Calculations on C16H26Co2O4P2 (P-1) with hybrid DFT (HSE06) yield a computed Eg (direct) of 4.19 eV and a computed band gap in the presence of spin-orbit coupling of 4.19 eV.